| crystal | symmetry | case | theory | remark | result | lab value |
|---|---|---|---|---|---|---|
| Cs₂LiVI₆ | P3̄m1, no. 164 | - | hybrid DFT (HSE06) | - | largest local magnetic moment (spin contribution) 1.989 μB | - |
| Sr₂Cr₂O₅ | Pmmm, no. 47 | - | DFT (PBEsol) | doubtful | largest local magnetic moment (spin contribution) 2.195 μB | - |
| CsTiSe₂ | C2/c, no. 15 | (100) biaxial strain, ε = -2% | DFT (PBEsol) | - | largest local magnetic moment (spin contribution) 0.814 μB; E_strain 3.431 meV/atom; average of the two in-plane principal stresses (tension taken as positive) -0.758 GPa | - |
| Tl₃MnCl₅ | I4/mcm, no. 140 | - | hybrid DFT (HSE06) | - | largest local magnetic moment (spin contribution) 4.471 μB | - |
| Mg₂MnAs₂O₈ | P1̄, no. 2 | - | hybrid DFT (HSE06) | - | largest local magnetic moment (spin contribution) 4.581 μB | - |
| CdCr₂VO₆ | R3, no. 146 | +1% [112̄0] uniaxial strain | hybrid DFT (HSE06) | - | largest local magnetic moment (spin contribution) 2.616 μB | - |
| GdVO4 | I41/amd | +1.5% biaxial strain in the (100) plane | mTASK | - | largest local magnetic moment (spin contribution) 6.778 μB | - |
| BaVS₃ | Pm3̄m, no. 221 | at 6 GPa | mBEEF | doubtful | largest local magnetic moment (spin contribution) 1.204 μB | - |
| Mg2Mn2S3Se | Cm | +1% uniaxial strain along [001] | MS2 | - | largest local magnetic moment (spin contribution) 4.346 μB | - |
| CoB2O4 | C2/c | spins up-up-down-down | DFT (r2SCAN) | - | largest local magnetic moment (spin contribution) 2.647 μB; E − E(parallel-spin start) 204.3 meV per Co atom | - |
| ScAgCu₂F₈ | I4̄, no. 82 | - | DFT (r2SCAN) | - | largest local magnetic moment (spin contribution) 0.767 μB | - |
| BaScRhO₆ | P3̄1c, no. 163 | (0001) biaxial strain, ε = -2% | hybrid DFT (HSE06) | - | largest local magnetic moment (spin contribution) 1.176 μB | - |
| NaCrSe₂ | P3̄m1, no. 164 | at 3 GPa | DFT (r2SCAN) | - | largest local magnetic moment (spin contribution) 3.042 μB; orbital moment of the most magnetic element 0.005 μB | NaCrSe2 (R-3m) at ambient pressure: ordered moment 2.36 μB (for Cr, powder neutron diffraction) |
| EuFCl | P4/nmm, no. 129 | +1% [001] uniaxial strain | hybrid DFT (HSE06) | - | largest local magnetic moment (spin contribution) 6.726 μB | - |
| SrCoPdO₆ | P3̄1m, no. 162 | +1% [0001] uniaxial strain | optPBE-vdW | - | largest local magnetic moment (spin contribution) 1.103 μB | - |
| RuAgF₆ | R3̄, no. 148 | +2.4% uniaxial deformation along [0001], cell otherwise fixed | DFT (PBEsol) | - | largest local magnetic moment (spin contribution) 1.984 μB; E_strain -0.169 meV/atom; axial stress under uniaxial loading (tensile positive) 0.634 GPa | - |
| NpOSe | P4/nmm | +0.8% uniaxial strain along [100] | DFT (PBEsol) | - | largest local magnetic moment (spin contribution) 3.186 μB; E_strain 0.444 meV/atom; axial stress under uniaxial loading (tensile positive) 1.267 GPa | - |
| C₁₂H₁₁Cl₃CoN₆ | P1̄, no. 2 | at 2 GPa | PBEsol+SOC | - | largest local magnetic moment (spin contribution) 2.390 μB; maximum absolute site-resolved orbital moment m_orb 0.167 μB | - |
| LaIrCoO₆ | P312, no. 149 | at 4 GPa | hybrid DFT (HSE06) | - | largest local magnetic moment (spin contribution) 1.528 μB | - |
| BaLaNiSbO₆ | Cm, no. 8 | at the lattice parameters of BaLaNiBiO₆ | hybrid DFT (HSE06) | - | largest local magnetic moment (spin contribution) 1.746 μB | - |
| Ce₂CuRh₅B₂ | I4/mmm, no. 139 | - | DFT (PBEsol) | - | largest local magnetic moment (spin contribution) 0.222 μB | - |
| ErSBr | Pmmn, no. 59 | - | PBEsol+D3 | - | largest local magnetic moment (spin contribution) 2.890 μB | - |
| CdMnOS | Pmmn, no. 59 | parallel spin alignment | hybrid DFT (HSE06) | - | largest local magnetic moment (spin contribution) 4.334 μB | - |
| ordered CrTeBr₀.₅I₀.₅ | Pmm2, no. 25 | spins antiparallel between neighbouring (110) planes | DFT-LDA | - | largest local magnetic moment (spin contribution) 2.804 μB | - |